Calculated properties

We ran PET-OMat-S (machine-learned potential) on W substituting for Ag in φ-AgIn2 in No. 140 (1 out of 8) and found that its energy of substitution is 2.1 eV.

When the (110) facet of Ag8Sb in No. 139 (film 12.3 angstroms in thickness) is calculated with WC (remark: doubtful: it includes the strain energy of another functional's geometry), the surface energy is 1.3 J/m2.

When Rb substituting for Ba in 2H-BaNiO3 in No. 194 (1 out of 6) is calculated with r²SCAN, the unit-cell edge length a is 5.673 angstrom, the length of lattice vector c is 4.785 angstrom, the mean dopant-site bond length (CN = 12) is 2.972 angstrom and the volumetric strain based on volume per atom is 0.953 %.

We ran r2SCAN+D3(BJ) on BaSr2V3O9 in No. 164 (remark: doubtful: it includes the strain energy of another functional's geometry) and found that its alloy formation enthalpy from the Pm-3m parent compounds BaVO3 and SrVO3 is 12.43 meV/atom.

When a neutral P vacancy (site 2 of 2) in Al4NP2As in Cm (32-atom cell, from the pure elements) is calculated with r²SCAN (remark: doubtful: it includes the strain energy of another functional's geometry), the energy of formation is 3.7 eV.

When FePd2Zn in No. 123 is calculated with r²SCAN, the magnetic moment is 0.9 Bohr magnetons per atom.

When the (001) facet of Ca4Ir in No. 141 (film 8.1 angstroms in thickness) is calculated with HSE, the theoretical band-gap energy is 0.0 eV.

We ran HISS on the (100) facet of Y2Ni2Cu3 in No. 12 (film 13.2 angstroms in thickness) and found that its E_vac − EF is 3.1 eV.

When O substituting for F (2-fold site) in YCoF5 in C2/c (1 in 20) is calculated with r2SCAN+rVV10, the total magnetic moment per cell is 13 μB and the largest local spin magnetic moment μ_spin is 2.853 μB.

We ran GGA-PBEsol on Ni substituting for Au (next to 10 Ag and 2 Au) in Au3Ag7 in No. 2 (1 out of 9) and found that its DOS within ~0.4 eV of EF is 0.291 states/eV per atom.

When a sheet of Bi5SbS2Te7 in Cm (1 layer) is calculated with rVV10, the effective mass of electrons is 0.10 m0.

When Sc3Si5 in No. 157 is calculated with HSE, the DOS within ~0.4 eV of EF is 0.303 states/eV per atom.

When Sn3Ge5Se8 in Cm is calculated with HSE (remark: doubtful: it includes the strain energy of another functional's geometry), the alloy formation enthalpy from the Pnma parent compounds SnSe and GeSe is 4.113 meV/atom.

We ran GGA-PBEsol on MgCdAgInS4 in Cm and found that its atomic volume is 24 Å³ per atom.

We ran GGA-PBEsol on a neutral Ir-on-Ga antisite in Zr4IrGa in No. 124 (cell size N_atoms = 24) and found that its DOS within ~0.4 eV of EF is 1.199 states/eV per atom.

We ran PET-OMat-S (machine-learned potential) on a neutral S vacancy defect (site 5 of 5) in ordered W0.75Mo0.25S1.25Te0.75 in No. 6 (24-atom supercell, elemental reference states) (remark: doubtful: it includes the strain energy of another functional's geometry) and found that its energy of formation is 3.2 eV.

When the (110) surface of RuRh2NiAl4 in P4mm (10.5 Å film) is calculated with SG4, the DOS within ~0.2 eV of EF is 0.397 states/eV per atom.

When Ge substituting for Sn in D019 Ti3Sn in No. 194 (1 out of 6) is calculated with r²SCAN, the unit-cell edge length a is 5.852 angstrom, the length of lattice vector c is 4.727 angstrom, the mean dopant-site bond length (CN = 12) is 2.856 angstrom and the volumetric strain based on volume per atom is -1.718 %.

We ran r²SCAN on a neutral Cd vacancy defect (site 2 of 2) in Cd3S2Se in No. 71 (cell size N_atoms = 30) and found that its mean radial displacement of the defect's first coordination shell (positive outward) is 0.130 angstrom and its largest displacement magnitude among host-lattice atoms is 0.160 angstrom.

We ran HISS on the (11-20) surface of SrLaZn2Si2 in P-3m1 (6.3 Å film) and found that its E_vac − EF is 3.7 eV.

We ran r2SCAN+D3(BJ) on neutral interstitial H in Sr2TeBr2 in No. 166 (35-atom supercell, elemental reference states) and found that its energy of formation is 1.8 eV.

When Si substituting for As (site 3 of 4) in ordered AlAs0.75Sb0.25 in No. 8 (1 out of 12) is calculated with WC (remark: doubtful: it includes the strain energy of another functional's geometry), the energy of substitution is 1.7 eV.

We ran r²SCAN on a neutral Sn-on-Si antisite (site 4 of 15) in ordered Sn0.0625Si0.9375 in No. 8 (cell size N_atoms = 48) and found that its mean radial displacement of the defect's first coordination shell (positive outward) is 0.171 angstrom and its largest displacement magnitude among host-lattice atoms is 0.177 angstrom.

When the (11-20) surface of CsPrS2 in R-3m (4.2 Å film) is calculated with TASK, the largest local spin magnetic moment μ_spin is 1.893 μB.

When Al substituting for Au in TiAu2 in No. 139 (1 out of 18) is calculated with PBEsol+DMFT, the largest persistent d-electron local moment in the paramagnet is 0.534 μB and the max. instantaneous d moment is 1.711 μB.

We ran GGA-PBEsol on the (001) surface of Ag5In2Sn2 in P-1 (11.2 Å film) and found that its DOS within ~0.2 eV of EF is 0.323 states/eV per atom.

We ran vdW-DF2 on Hf substituting for vanadium in tetragonal zircon BiVO4 (with 12.5% hafnium) and found that its theoretical widest gap in the density of states around EF is 2.595 eV and its theoretical occupied-unoccupied gap is 0.000 eV.

When the (110) facet of AuGeP2 in No. 122 (film 7.8 angstroms in thickness) is calculated with TASK, the E_vac − E_VBM is 5.2 eV.

We ran r²SCAN on the (110) facet of Y2PdGe in No. 11 (film 10.0 angstroms in thickness) and found that its E_vac − EF is 4.3 eV.

We ran DFT-LDA on the (0001) surface of MgAg3Zn3 in P63/m (9.0 Å film) and found that its DOS within ~0.2 eV of EF is 0.403 states/eV per atom.

When a neutral In-on-Ba antisite in BaCu2InS4 in I-42m (32-atom cell, from the pure elements) is calculated with PET-OMAD-S (machine-learned potential), the energy of formation is 4.0 eV.

We ran HISS on Cd2OSe in No. 62 and found that its theoretical widest gap in the density of states around EF is 0.954 eV and its theoretical occupied-unoccupied gap is 0.954 eV.